Task: estimate the r2SCAN result for monoclinic ZrPtS2Se2 (space group C2/m).
Answer: electron effective mass 0.43 m₀

Q: What does HSE06 give for Pb2MgSnTe4 (space group R3m) (remark: doubtful: it includes the strain energy of another functional's geometry)?
A: The formation energy per atom is -0.5 eV per atom.